MoTa2O6 (No. 162) by r2SCAN+U → one-dimensional r.m.s. amplitude of vibration of tantalum atoms at 298 K 0.060 Å, one-dimensional r.m.s. amplitude of vibration of molybdenum atoms at 298 K 0.055 Å, one-dimensional r.m.s. amplitude of vibration of oxygen atoms at 298 K 0.072 Å
Tm2SiO5 (P21/c) by r2SCAN → one-dimensional r.m.s. amplitude of vibration of thulium atoms at 298 K 0.065 Å, one-dimensional r.m.s. amplitude of vibration of silicon atoms at 298 K 0.061 Å, one-dimensional r.m.s. amplitude of vibration of oxygen atoms at 298 K 0.080 Å